Compound & Symmetry & Case & Functional & Median free path (heat carriers) [nm] & Median speed (heat carriers) [km/s] & Median lifetime (heat carriers) [ps] \\
\hline
Mg$_{3}$In$_{2}$S$_{6}$ & R3, no. 146 & at 600 K & r²SCAN+rVV10 & 29 & 2.2 & 15 \\